Calculated properties

| Compound | Symmetry | Method | Highest infrared-active longitudinal optical mode frequency [cm-1] |
|---|---|---|---|
| TaGaBa2O6 | Fm-3m | DFT (r2SCAN) | 671 |
| potassium thiogallate (KGaS2) | C2/c | DFT (r2SCAN) | 397 |
| GaCrB2O6 | R-3 | r²SCAN+U and HSE06 | 1412 |
| AlFeTeO6 | P-31c | r²SCAN+U and HSE06 | 793 |
| Y2SeF4 | R-3m | DFT (r2SCAN) | 469 |
| manganese metavanadate (MnV2O6) | C2/c | r²SCAN+U and HSE06 | 1014 |
| Ga2Mg2SeS4 | P-3m1 | r²SCAN and r²SCAN+rVV10 | 463 |
| boron monoselenide (BSe) | P-3m1 | r²SCAN and r²SCAN+rVV10 | 606 |
| Cu2LuO4 | I4_1/a | r²SCAN and HSE06 | 649 |
| cubic sodium chlorate | - | DFT (r2SCAN) | 1036 |
| WMg2CaO6 | R3 | DFT (r2SCAN) | 804 |
| mawbyite (PbFe2As2O10H2) | - | r²SCAN+U and HSE06 | 3477 |